Computed values

Formula & Space group & System & Theory & Remark & e²qQ/h for ¹⁷O [MHz] & Voronoi spin population of the atom [electrons] \\
\hline
monoclinic Ga$_{2}$O$_{3}$ & - & Li$_{\mathrm{Ga}}$-Fe$_{\mathrm{Ga}}$ complex, charge -1, spin 2, on the Ga site with 4 O at a mean 1.84 Å and the Ga site with 6 O at a mean 2.00 Å, about C1 symmetry, nucleus: O with 3 Ga at 1.88 to 2.09 Å and 1 Fe at 2.01 Å, 2.01 Å from the atom with the most spin & r²SCAN on HSE06 geometries & - & -2.04 & 0.051 \\
cubic Y2O3 & Ia-3 & Zr on Y's site next to interstitial H, charge -1, spin 1/2, on the Y site with 6 O at a mean 2.28 Å, about C1 symmetry, nucleus: O with 1 Zr at 2.18 Å and 3 Y at 2.25 to 2.30 Å, 2.18 Å from the atom with the most spin & r²SCAN on HSE06 geometries & - & -1.19 & 0.060 \\
antiferrodistortive SrTiO$_{3}$ & - & Au$_{\mathrm{Ti}}$, charge 0, spin 1/2, about C1 symmetry, nucleus: O with 1 Au at 1.98 Å, 1 Ti at 2.00 Å and 3 Sr at 2.59 to 2.84 Å, 1.98 Å from the atom with the most spin, mean of 2 alike & r²SCAN on HSE06 geometries & this charge is never the stable one; some of the distortion may be the host's own & -8.73 & 0.025 \\
hexagonal La$_{2}$O$_{3}$ & - & N$_{\mathrm{O}}$-N$_{\mathrm{O}}$ complex, charge +3, spin 1/2, on the O site with 4 La at a mean 2.39 Å and the O site with 4 La at a mean 2.39 Å, about Ci symmetry, nucleus: O with 6 La at 2.55 to 2.92 Å, 3.29 Å from the atom with the most spin, mean of 4 alike & r²SCAN on HSE06 geometries & - & -0.89 & 0.011 \\